DFT results

formula; system; theory; E_vac − E_VBM [eV]
PbCl2; sheet; GGA-PBE; 7.36